Simulation summary

* CH3C(CH)NC* → CH3C(C)NC* + H* on Ni(111): RPBE//rev-vdW-DF2 (remark: not checked against measurements) reaction energy (each species adsorbed separately) -0.22 eV
* elementary step Ni(CO)2* → Ni(CO)* + CO* on Ni-terminated δ-phase Ni2Si(100) (b < a < c setting): RPBE//rev-vdW-DF2 (remark: this method puts whole depositions too far uphill) reaction energy (each species adsorbed separately) -0.48 eV
* AlH* → Al* + H* step on the (110) surface of CoAl with mixed Al/Co termination: r2SCAN+rVV10//rev-vdW-DF2 (remark: this method puts whole depositions too far uphill; the slab's lower magnetic state isn't used) reaction energy (each species adsorbed separately) -0.26 eV
* the reaction OH* → H* + O* on Mo(110): rev-vdW-DF2 (remark: not checked against measurements) reaction energy (each species adsorbed separately) -1.12 eV
* reaction cyclo[C(CH2CH3)(SiCl)CHCHCHCH]* → (EtCp)* + SiCl* on Ni/Si-terminated NiSi(010) (axes b < a < c): optB88-vdW//rev-vdW-DF2 (remark: not checked against measurements) reaction energy (each species adsorbed separately) -0.45 eV
* Si(111) surface with each topmost Si atom bonded to one H atom, etch step (*Si)Si(OH)3 + H2O(g) + H2O(g) → *SiH + H2O(g) + Si(OH)4(g) (H2O breaking the last Si-Si back bond, with a second H2O as the proton's relay; once the site has reacted with 2 H2O), 1.15 nm² cell: HSE06-D3(BJ)//r2SCAN+rVV10 (remark: not checked against measurements; may include the relief of strain in an etched pit) reaction energy (from the separated reactants to the separated products) -1.22 eV, reaction energy (from the separated reactants to the adsorbed products, before desorption) -2.03 eV, desorption energy of both gaseous products 0.82 eV
* Si(001)-(2×1)-H surface, one Ge atom located just below the surface reaction site, reaction SiH2(g) + H* → SiH3* (insertion in a surface bond) at a surface Si atom, 2.36 nm² cell: rev-vdW-DF2//r2SCAN+rVV10 (remark: not checked against measurements; a structure isn't fully relaxed) reaction energy (from the separated reactants to the product) -2.75 eV
* IrH(ads) → Ir(ads) + H(ads) on mixed Al/Ir-terminated IrAl(110): RPBE//rev-vdW-DF2 (remark: this method puts whole depositions too far uphill) reaction energy (each species adsorbed separately) -0.11 eV